compound & symmetry & system & method & result \\
\hline
Ba2MnTeO6 & Fm-3m & (110) slab, terminated by 2 O, with Ba2MnTeO2 beneath & r2SCAN+U & calculated energy gap at the surface 1.56 eV \\
BiCuW2O8 & P-1 & H interstitial defect & r2SCAN with HSE06 band edges & ZPL energy for hole capture by the 0 charge state 1.68 eV; Franck–Condon shift for hole capture at charge 0 0.67 eV; average phonon energy for hole capture in charge state 0 66 meV; classical barrier height E_b for nonradiative h⁺ capture at q = 0 0.38 eV; luminescence band maximum for radiative capture of a hole by the defect with charge 0 1.00 eV; emission bandwidth at 300 K for hole capture by a center of charge 0 0.54 eV \\